DFT results

According to DD-PBE0 on HSE06 geometries, the Ba-Li pair (Ba_Hf–Li_i) in m-hafnium oxide (charge 0, spin 1/2, about C1 symmetry, nucleus: Hf with 7 O at 2.02 to 2.22 Å, 2.17 Å from the atom with the most spin) (remark: this charge is never the stable one; the isotropic part lacks core polarization) has a Hf-177 isotropic HFCC of -10.6 MHz and an axial part (A∥ − A_iso)/2 of the ¹⁷⁷Hf hyperfine tensor of -0.56 MHz. At the DD-PBE0 on HSE06 geometries level, the Hf-Si pair (Hf_Al–Si_Al) in w-aluminum nitride (charge -1, spin 1/2, about Cs symmetry, nucleus: Hf with 5 N at 2.00 to 2.93 Å and 1 Si at 2.58 Å, part of the defect and with the most spin) (remark: hardly checked against measurements for such a metal; the orbital term is left out, and may be large; the isotropic part lacks core polarization) shows a Hf-177 isotropic HFCC of -14.4 MHz and an axial part (A∥ − A_iso)/2 of the ¹⁷⁷Hf hyperfine tensor of -8.82 MHz. At the r²SCAN on HSE06 geometries level, the C-Y pair (C_O–Y_Hf) in HZO (Pc, monoclinic) (polar orthorhombic phase, Hf and Zr in alternate (001) planes, charge 0, spin 1/2, on the O site with 2 Hf and 2 Zr at a mean 2.19 Å, about C1 symmetry, nucleus: Hf with 6 O at 2.07 to 2.24 Å and 1 C at 2.41 Å, 2.41 Å from the atom with the most spin) (remark: this charge is never the stable one; the isotropic part lacks core polarization) shows a Hf-177 isotropic HFCC of 61.6 MHz and an axial part (A∥ − A_iso)/2 of the ¹⁷⁷Hf hyperfine tensor of 5.87 MHz. According to DD-PBE0 on HSE06 geometries, the La-Si pair (La_Hf–Si_Hf) in zircon-type hafnium silicate (charge -2, spin 1/2, about C1 symmetry, nucleus: Hf with 8 O at 2.00 to 2.36 Å, 3.94 Å from the atom with the most spin) (remark: the isotropic part lacks core polarization) has a Hf-177 isotropic HFCC of -1.55 MHz and an axial part (A∥ − A_iso)/2 of the ¹⁷⁷Hf hyperfine tensor of -0.08 MHz. According to r²SCAN on HSE06 geometries, a Hf-for-Ga substitution (Hf_Ga) in cubic gallium phosphide (charge 0, spin 1/2, about D2 symmetry, nucleus: Hf with 4 P at 2.49 Å, part of the defect and with the most spin) (remark: hardly checked against measurements for such a metal; the orbital term is left out, and may be large; the isotropic part lacks core polarization) has a Hf-177 isotropic HFCC of 15.2 MHz and an axial part (A∥ − A_iso)/2 of the ¹⁷⁷Hf hyperfine tensor of 6.48 MHz. At the DD-PBE0 on HSE06 geometries level, the Al-Hf pair (Al_Si–Hf_Si) in β-silicon nitride (P63/m, hexagonal) (charge 0, spin 1/2, about Cs symmetry, nucleus: Hf with 5 N at 1.97 to 2.78 Å, part of the defect, 2.02 Å from the atom with the most spin) (remark: the isotropic part lacks core polarization) shows a Hf-177 isotropic HFCC of -26.6 MHz and an axial part (A∥ − A_iso)/2 of the ¹⁷⁷Hf hyperfine tensor of 5.37 MHz. According to DD-PBE0 on HSE06 geometries, the Hf-vacancy pair (Hf_La–V_La) in A-type lanthanum oxide (charge -3, spin 1/2, about C1 symmetry, nucleus: Hf with 5 O at 1.99 to 2.13 Å, part of the defect, 4.05 Å from the atom with the most spin) (remark: not fully relaxed; probably depends on the cell's size; the isotropic part lacks core polarization) has a Hf-177 isotropic HFCC of 22.6 MHz and an axial part (A∥ − A_iso)/2 of the ¹⁷⁷Hf hyperfine tensor of 0.18 MHz. According to r²SCAN on HSE06 geometries, the Hf-Y pair (Hf_Al–Y_Al) in sapphire (alumina) (charge 0, spin 1/2, about C3 symmetry, nucleus: Hf with 6 O at 2.04 to 2.14 Å, part of the defect and with the most spin) (remark: hardly checked against measurements for such a metal; the orbital term is left out, and may be large; the isotropic part lacks core polarization) has a Hf-177 isotropic HFCC of 51.2 MHz and an axial part (A∥ − A_iso)/2 of the ¹⁷⁷Hf hyperfine tensor of 5.62 MHz.